{"compound": "Ti2SSeTe2", "space_group": "P3m1", "method": "rVV10", "bulk modulus [GPa]": 34}
{"compound": "RbGaF4", "space_group": "P4/mmm, No. 123", "method": "PET-MAD-S 1.6 (machine-learned potential)", "bulk modulus [GPa]": 59}
{"compound": "Sr3AlIn2", "space_group": "P4/mmm, No. 123", "method": "DFT-PBEsol", "bulk modulus [GPa]": 32}
{"compound": "TiPtS4", "space_group": "P-3m1", "method": "rVV10", "bulk modulus [GPa]": 46}